First-principles data

The (11-1) surface of Zn3Ta2O8 [C2/c] (ending in 2 O over Zn and ZnTaO, from the bulk band edges) was studied in r²SCAN, where its electron affinity (EA) equals 3.63 eV.
The (0 0 1) face of TiVO$_{4}$ [C2/m] (O termination above VO, from the bulk band edges) was studied in HSE06, where its electron affinity (EA) equals 5.50 eV.